Calculated properties

With DFT (r2SCAN), we obtain for a Zn atom (bonded to 4 O; 3.13 Å from the defect) at interstitial H (charge -1; as a hydroxyl; nearest metals Ga at 2.4 Å, Ga at 2.4 Å, Zn at 2.6 Å, Zn at 3.1 Å and Zn at 3.1 Å) in amorphous InGaZnO4 (remark: not checked against measurements; a learned potential made the glass; metals trap two of the electrons, and in HSE06 such forms are almost never as stable as charge +1; includes a lasting rearrangement of the glass; without the cell's charged background, about 0.2 eV higher per unit of positive charge; with the core hole its sign may differ) an initial-state Zn 1s binding-energy shift (relative to its element's mean in the defect-free film) of -0.03 eV and an initial-state Zn 1s binding-energy shift (relative to the same atom without the defect) of 0.05 eV.